Computed values

Calculations on Fe2PtPd (Pmmm) with DFT (PBEsol) yield a DOS near EF (about ±0.2 eV) of 0.643 states/eV per atom, an average band velocity magnitude at EF of 4.472 10⁵ m/s, a spin polarization near EF of -46.92 % and a maximum spin magnetic moment on a single atom of 2.941 Bohr magnetons. With DFT (PBEsol), we obtain for a freestanding sheet of CuSnO₂ (P4mm) (1L) (remark: doubtful) a DOS near EF (about ±0.2 eV) of 0.298 states/eV per atom. With DFT-LDA, we obtain for alpha-TiCl₃ a DOS near EF (about ±0.2 eV) of 0.674 states/eV per atom, a spin polarization near EF of 94.52 % and a maximum spin magnetic moment on a single atom of 0.782 Bohr magnetons. Calculations on a LaY(112̄0) slab (R3m) (d_slab = 5.5 Å) with rev-vdW-DF2 yield a DOS near EF (about ±0.2 eV) of 2.023 states/eV per atom. With DFT (PBE), we obtain for a TiNbRu₂(110) slab (P4/mmm) (d_slab = 4.3 Å) (remark: doubtful) a DOS near EF (about ±0.2 eV) of 0.817 states/eV per atom. Calculations on L12 Co₃Al with RPBE yield a DOS near EF (about ±0.2 eV) of 1.491 states/eV per atom, an average band velocity magnitude at EF of 1.680 10⁵ m/s, a spin polarization near EF of -79.03 % and a maximum spin magnetic moment on a single atom of 1.293 Bohr magnetons. With DFT (PBEsol), we obtain for an Au₃Bi(100) slab (Pmmn) (d_slab = 4.6 Å) (remark: doubtful) a DOS near EF (about ±0.2 eV) of 0.329 states/eV per atom. With DFT (PBEsol), we obtain for a CrB-type NiB(001) slab (d_slab = 6.0 Å) a DOS near EF (about ±0.2 eV) of 0.340 states/eV per atom. Calculations on the (11-20) surface of FePtNi (P3m1) (6.6 Å film) with r2SCAN meta-GGA yield a DOS near EF (about ±0.2 eV) of 0.743 states/eV per atom, a spin polarization near EF of -51.31 % and a maximum spin magnetic moment on a single atom of 3.247 Bohr magnetons. With DFT (PBE), we obtain for YSi₂ (P6/mmm) a DOS near EF (about ±0.2 eV) of 0.617 states/eV per atom. With LDA (VWN), we obtain for ZrSnTe₄ (P2/m) a DOS near EF (about ±0.2 eV) of 0.473 states/eV per atom. Calculations on a Na₂Li₄InSb(101̄0) slab (R3̄m) (d_slab = 5.6 Å) with DFT (PBEsol) yield a DOS near EF (about ±0.2 eV) of 0.367 states/eV per atom. Calculations on a rutile WO₂(100) slab (P4₂/mnm) (d_slab = 9.9 Å) with DFT (PBEsol) yield a DOS near EF (about ±0.2 eV) of 0.377 states/eV per atom. Calculations on RuIr (R-3m) with DFT-LDA yield a DOS near EF (about ±0.2 eV) of 0.884 states/eV per atom and an average band velocity magnitude at EF of 7.103 10⁵ m/s. Calculations on the (101) surface of tetragonal WSi2 (I4/mmm) (6.0 Å film) with DFT (PBE) yield a DOS near EF (about ±0.2 eV) of 0.657 states/eV per atom. With DFT (PBE), we obtain for a CuSe₂(001) slab (Pa3̄) (d_slab = 6.0 Å) a DOS near EF (about ±0.2 eV) of 0.841 states/eV per atom. Calculations on a Mg₂Hg(100) slab (Pnma) (d_slab = 12.2 Å) with DFT (PBEsol) yield a DOS near EF (about ±0.2 eV) of 0.333 states/eV per atom. Calculations on Fe₂AsI (P6̄m2) with DFT (PBEsol) yield a DOS near EF (about ±0.2 eV) of 1.071 states/eV per atom, an average band velocity magnitude at EF of 2.372 10⁵ m/s, a spin polarization near EF of -45.06 %, a maximum spin magnetic moment on a single atom of 2.044 Bohr magnetons, a modulus of rigidity (Hill average) of 17.35 GPa and a VRH Young's modulus of 46.88 GPa. Calculations on the (110) surface of B2 NiMn (Pm-3m) (10.3 Å film) with r2SCAN meta-GGA yield a DOS near EF (about ±0.2 eV) of 0.555 states/eV per atom, a spin polarization near EF of -42.41 % and a maximum spin magnetic moment on a single atom of 3.977 Bohr magnetons. Calculations on a (110) thin film of TiN (~8 Å thick, outermost Ti replaced by Zr) with PBE+rVV10L yield a DOS near EF (about ±0.2 eV) of 0.560 states/eV per atom. With r2SCAN meta-GGA, we obtain for RuCo5 (C2/m) a DOS near EF (about ±0.2 eV) of 0.779 states/eV per atom, a spin polarization near EF of -46.94 % and a maximum spin magnetic moment on a single atom of 1.927 Bohr magnetons. Calculations on an Au(311) slab (d_slab = 3.7 Å) with DFT (PBEsol) yield a DOS near EF (about ±0.2 eV) of 0.373 states/eV per atom. Calculations on VZn3 (Pm-3m) with AM05 yield a DOS near EF (about ±0.2 eV) of 0.448 states/eV per atom and an average band velocity magnitude at EF of 3.859 10⁵ m/s. With rev-vdW-DF2, we obtain for a CoNiSi₄(112̄0) slab (R3̄m) (d_slab = 7.5 Å) a DOS near EF (about ±0.2 eV) of 0.390 states/eV per atom. With RPBE+U, we obtain for a (010) thin film of TiSnO₄ (thickness ≈ 10 Å, indexed as {110} in the underlying tetragonal cell, Se substituted for the outermost O) a DOS near EF (about ±0.2 eV) of 0.132 states/eV per atom. Calculations on a rocksalt CeTe(001) slab (d_slab = 12.5 Å) with DFT (PBEsol) yield a DOS near EF (about ±0.2 eV) of 3.833 states/eV per atom, a spin polarization near EF of 77.29 % and a maximum spin magnetic moment on a single atom of 1.003 Bohr magnetons. Calculations on TaW (Cmmm) with WC yield a DOS near EF (about ±0.2 eV) of 0.762 states/eV per atom and an average band velocity magnitude at EF of 6.274 10⁵ m/s. With DFT (PBE), we obtain for TaV₄ (C2/m) a DOS near EF (about ±0.2 eV) of 1.650 states/eV per atom. With DFT (PBEsol), we obtain for a HfVO₄(010) slab (Cmmm) (d_slab = 13.2 Å) a DOS near EF (about ±0.2 eV) of 0.499 states/eV per atom, a spin polarization near EF of 100 % and a maximum spin magnetic moment on a single atom of 1.132 Bohr magnetons. Calculations on TiNbGe₂ (Cmmm) with DFT-LDA yield a DOS near EF (about ±0.2 eV) of 0.550 states/eV per atom. Calculations on the (11-20) surface of LaCuO3 (R-3c) (8.2 Å film) with DFT-LDA yield a DOS near EF (about ±0.2 eV) of 0.441 states/eV per atom. With DFT (PBEsol), we obtain for Co (Fd-3m) a DOS near EF (about ±0.2 eV) of 1.211 states/eV per atom, a spin polarization near EF of -71.58 % and a maximum spin magnetic moment on a single atom of 1.809 Bohr magnetons. When Co (phase not stated) is measured, the ordered moment is 1.71 μB (for Co, net of 3d and 4s parts, neutron diffraction).